Simulation summary

HSE06 hybrid DFT predicts that Y6InBiO2 [Fm-3m, cubic] (remark: without LO-TO splitting) has a highest Γ-point phonon frequency of 359 cm-1. WC predicts that scheelite-type SrMoO4 [I41/a] (remark: doubtful: it includes the strain energy of another functional's geometry) has an enthalpy of formation of -2.65 eV per atom. When it is measured, the formation enthalpy is -1549.3 kJ/mol (tetragonal, 298 K). SevenNet-l3i5 (machine-learned potential) gives W4Nb3Mo [Cm, monoclinic] a VRH shear modulus G of 60.01 GPa, a Hill-averaged Young's modulus of 166.4 GPa, an ω_max(Γ) of the simulation cell of 223.5 cm-1, an energy relative to the composition-weighted average of WMo and WNb in their P21/m forms of -8.079 meV per atom, a Voigt-Reuss-Hill Poisson ratio ν_VRH of 0.386 and a longitudinal sound velocity v_l (polycrystalline) of 4.859 km s⁻¹. r2SCAN meta-GGA gives Sc2O2S [P-3m1] (+1.5% biaxial strain in the (0001) plane) a lattice parameter a of 3.594 angstrom, a length of lattice vector c of 6.197 angstrom, a mass density of 3.688 g/cm^3, a mean NN distance of 2.245 angstrom, a shortest bond length from O to its first coordination sphere of 2.123 angstrom and a maximum first-shell bond length around oxygen of 2.138 angstrom. PET-MAD-S 1.6 (machine-learned potential) gives Al2Ga3BP6 [Pmm2, orthorhombic] a Debye characteristic temperature from elastic data of 516.1 K. HISS+SOC gives Pb4SSe2Te [P2/m, monoclinic] (-1.6% biaxial strain in the (001) plane) (remark: doubtful: the gap is so narrow that the bands may be crossed or inverted) a computed minimum direct energy gap of 0.159 eV. r2SCAN meta-GGA gives SrO2 [Cmcm, orthorhombic] a lowest zone-center optical phonon frequency (negative if imaginary) of 94.17 cm-1, a ⟨ε_∞⟩ of 2.664 and a n_avg (long-wavelength limit, mean over directions) of 1.632. HSE06 hybrid DFT predicts that Sc2AsN [P4/mmm, tetragonal] has a V/N of 16.1 A^3/atom. rev-vdW-DF2 predicts that TaNiGe2 [P4/mmm] has an enthalpy of formation of 0.02 eV per atom. r²SCAN+D3(BJ) gives Ti3AgGa2 [P4/mmm] an enthalpy of formation of -0.36 eV per atom. DFT (PBEsol) gives Hg2Mg4SeTe5 [P3m1, trigonal] (+0.8% uniaxial strain along [11-20]) a V/N of 32.8 A^3/atom. r2SCAN meta-GGA gives LiCa2AgCl6 [R3, rhombohedral] (remark: without LO-TO splitting) a highest Γ-point phonon frequency of 249 cm-1. HSE06 hybrid DFT gives Rb4Au4Se2TeS [Imm2, orthorhombic] an ω_max(Γ) of the simulation cell of 325.1 cm-1 and an energy relative to the composition-weighted average of Rb2Au2SeTe and Rb2Au2SeS in their Amm2 forms of 1.863 meV per atom. DFT (PBEsol) gives InGaPSb [P3m1] (remark: without LO-TO splitting) a highest Γ-point phonon frequency of 307 cm-1. r2SCAN meta-GGA predicts that PbHg2S3 [Cc, monoclinic] has an effective mass of electrons of 0.33 m_e. vdW-DF-cx predicts that BaSr3SnGe3 [Pmm2, orthorhombic] has a near-Fermi-level density of states (DOS, window half-width ≈ 0.2 eV) of 0.347 states/eV per atom.